Simulation summary

Task: estimate the DFT-r2SCAN result for ordered LiTa₀.₅Nb₀.₅O₃ (R3, #146).
Answer: thermal pressure at 300 K (a) 4.6 MPa/K, thermal pressure at 300 K (b) 4.6 MPa/K and thermal pressure at 300 K (c) 3.4 MPa/K

Q: What does r2SCAN+U give for Nb₂MnBa₃O₉ (P3̄m1, #164)?
A: The thermal pressure at 300 K (a) is 4.2 MPa/K, the thermal pressure at 300 K (b) is 4.2 MPa/K and the thermal pressure at 300 K (c) is 4.0 MPa/K.

Task: estimate the DFT-r2SCAN result for In₂PtSr (Cmcm, #63).
Answer: thermal pressure at 300 K (a) 3.1 MPa/K, thermal pressure at 300 K (b) 2.3 MPa/K and thermal pressure at 300 K (c) 2.8 MPa/K

Q: What does DFT-r2SCAN give for corundum-type Ta₂Mg₄O₉ (P3̄c1, #165)?
A: The thermal pressure at 300 K (a) is 3.9 MPa/K, the thermal pressure at 300 K (b) is 3.9 MPa/K and the thermal pressure at 300 K (c) is 3.8 MPa/K.

Task: estimate the r2SCAN+rVV10 result for rhombohedral Sb₂Te₃ (R3̄m, #166).
Answer: thermal pressure at 300 K (a) 1.7 MPa/K, thermal pressure at 300 K (b) 1.7 MPa/K and thermal pressure at 300 K (c) 1.1 MPa/K

Q: What does r2SCAN+rVV10 give for Al₂CuAgTe₄ (I4̄, #82)?
A: The thermal pressure at 300 K (a) is 1.3 MPa/K, the thermal pressure at 300 K (b) is 1.3 MPa/K and the thermal pressure at 300 K (c) is 1.1 MPa/K.

Q: What does DFT-r2SCAN give for Ti₄AlN₃ (P6₃/mmc, #194)?
A: The thermal pressure at 300 K (a) is 4.5 MPa/K, the thermal pressure at 300 K (b) is 4.5 MPa/K and the thermal pressure at 300 K (c) is 4.2 MPa/K.

Task: estimate the DFT-r2SCAN result for IrBa₄O₆ (R3̄c, #167).
Answer: thermal pressure at 300 K (a) 3.0 MPa/K, thermal pressure at 300 K (b) 3.0 MPa/K and thermal pressure at 300 K (c) 2.9 MPa/K

Task: estimate the DFT-r2SCAN result for MnGa2Se4 (I-4).
Answer: thermal pressure at 300 K (a) 0.97 MPa/K, thermal pressure at 300 K (b) 0.97 MPa/K and thermal pressure at 300 K (c) 0.93 MPa/K

Task: estimate the DFT-r2SCAN result for tetragonal BaO₂ (I4/mmm, #139).
Answer: thermal pressure at 300 K (a) 6.6 MPa/K, thermal pressure at 300 K (b) 6.6 MPa/K and thermal pressure at 300 K (c) 3.3 MPa/K

Task: estimate the DFT-r2SCAN result for ordered CuIn₀.₅Ga₀.₅Se₂ (I4̄, #82).
Answer: thermal pressure at 300 K (a) 1.8 MPa/K, thermal pressure at 300 K (b) 1.8 MPa/K and thermal pressure at 300 K (c) 1.8 MPa/K

Task: estimate the DFT-r2SCAN result for ZnGeO₃ ilmenite.
Answer: thermal pressure at 300 K (a) 4.6 MPa/K, thermal pressure at 300 K (b) 4.6 MPa/K and thermal pressure at 300 K (c) 4.7 MPa/K

Task: estimate the DFT-r2SCAN result for Ca₂YW₂O₁₂As (I4₁/a, #88).
Answer: thermal pressure at 300 K (a) 3.4 MPa/K, thermal pressure at 300 K (b) 3.4 MPa/K and thermal pressure at 300 K (c) 3.6 MPa/K

Q: What does r2SCAN+rVV10 give for HfS₂ (R3̄m, #166)?
A: The thermal pressure at 300 K (a) is 1.6 MPa/K, the thermal pressure at 300 K (b) is 1.6 MPa/K and the thermal pressure at 300 K (c) is 0.53 MPa/K.

Task: estimate the r2SCAN+U result for trirutile VTa₂O₆.
Answer: thermal pressure at 300 K (a) 2.1 MPa/K, thermal pressure at 300 K (b) 2.1 MPa/K and thermal pressure at 300 K (c) 3.7 MPa/K

Task: estimate the DFT-r2SCAN result for Nb₄Ba₅O₁₅ (P3̄m1, #164).
Answer: thermal pressure at 300 K (a) 4.8 MPa/K, thermal pressure at 300 K (b) 4.8 MPa/K and thermal pressure at 300 K (c) 4.2 MPa/K

Q: What does DFT-r2SCAN give for W₂N (P6₃/mmc, #194)?
A: The thermal pressure at 300 K (a) is 5.7 MPa/K, the thermal pressure at 300 K (b) is 5.7 MPa/K and the thermal pressure at 300 K (c) is 4.0 MPa/K.

Q: What does DFT-r2SCAN give for Ba₃Si₄ (P4₂/mnm, #136)?
A: The thermal pressure at 300 K (a) is 1.4 MPa/K, the thermal pressure at 300 K (b) is 1.4 MPa/K and the thermal pressure at 300 K (c) is 1.1 MPa/K.

Q: What does DFT-r2SCAN give for chalcopyrite InCuS₂ (I4̄2d, #122)?
A: The thermal pressure at 300 K (a) is 1.9 MPa/K, the thermal pressure at 300 K (b) is 1.9 MPa/K and the thermal pressure at 300 K (c) is 2.0 MPa/K.

Q: What does DFT-r2SCAN give for Ir₂LaSi₂ (I4/mmm, #139)?
A: The thermal pressure at 300 K (a) is 3.5 MPa/K, the thermal pressure at 300 K (b) is 3.5 MPa/K and the thermal pressure at 300 K (c) is 3.1 MPa/K.

Q: What does r2SCAN+U give for hexagonal FeCuO₂?
A: The thermal pressure at 300 K (a) is 2.7 MPa/K, the thermal pressure at 300 K (b) is 2.7 MPa/K and the thermal pressure at 300 K (c) is 2.1 MPa/K.

Task: estimate the DFT-r2SCAN result for ZrRhP (Pnma).
Answer: thermal pressure at 300 K (a) 5.2 MPa/K, thermal pressure at 300 K (b) 5.2 MPa/K and thermal pressure at 300 K (c) 5.6 MPa/K

Task: estimate the DFT-r2SCAN result for BaZn₂B₂O₆ (P2₁2₁2₁, #19).
Answer: thermal pressure at 300 K (a) 1.9 MPa/K, thermal pressure at 300 K (b) 1.5 MPa/K and thermal pressure at 300 K (c) 1.9 MPa/K

Task: estimate the DFT-r2SCAN result for willemite (Zn₂SiO₄).
Answer: thermal pressure at 300 K (a) 0.17 MPa/K, thermal pressure at 300 K (b) 0.17 MPa/K and thermal pressure at 300 K (c) 0.37 MPa/K